Simulation summary

CdSr2PAs (Cmc21, no. 36), (110) slab, 12.6 Å film
functional: HISS+SOC
computed band gap: 1.3 eV

InAg2Mg2, (100)-oriented film, about 8 Å thick (on the ordered crystal's own axes), with Cu for the outermost Ag
functional: PBEsol
computed band gap: 0.0 eV

Ti4In (Immm), (010) surface, 7.8 Å film
functional: TASK
computed band gap: 0.0 eV

Eu2O2S (P-3m1, no. 164), (10-11) slab, 8.9 Å film
functional: HSE06
remark: doubtful
computed band gap: 0.7 eV

Bi2Cs2O5 (P1, no. 1)
functional: PBEsol+D3(BJ)
computed band gap: 1.4 eV

In2NiPt3La2 (P3m1, no. 156), (11-20) slab, 6.9 Å film
functional: HSE06
computed band gap: 0.0 eV

CuAgF3 (Pnma, no. 62), (100) slab, 8.3 Å film
functional: PBEsol+DMFT
remark: doubtful: the cells may differ in a second way, such as a distortion that only some of them made, so their differences needn't come from the stated change
computed band gap: 2.8 eV

ZnTiZr4 (P4/mmm, no. 123)
functional: WC
computed band gap: 0.0 eV